DFT results

Q: What does HSE06 on r2SCAN geometries give for an O atom (bonded to 2 In, 1 Ga and 1 Zn; 3.46 Å from the defect) at an O vacancy (charge +2; the missing O was bonded to 1 In and 2 Ga; nearest metals In at 2.1 Å, Ga at 2.6 Å, Ga at 2.7 Å, Zn at 3.2 Å and In at 3.3 Å) in amorphous In-Ga-Zn oxide (In:Ga:Zn = 2:1:1) (remark: such values missed their lab check; a learned potential made the glass)?
A: The ¹⁷O quadrupolar coupling constant C_Q is -2.63 MHz.